According to r2SCAN, a neutral missing O atom in ZnBaO2 in P3121, No. 152 has an energy of a vacancy of the most electronegative element of 4.67 eV and a change of the net moment by a vacancy of 0.00 μB.
According to r2SCAN, a neutral missing O atom in Zn2K2O3 in P21/c, No. 14 has an energy of a vacancy of the most electronegative element of 4.56 eV and a change of the net moment by a vacancy of 0.00 μB.
According to r2SCAN, a neutral missing Zn atom in Zn3Y2Gd in P4/mmm, No. 123 has an energy of a vacancy of the most electronegative element of 1.29 eV and a change of the net moment by a vacancy of -0.02 μB.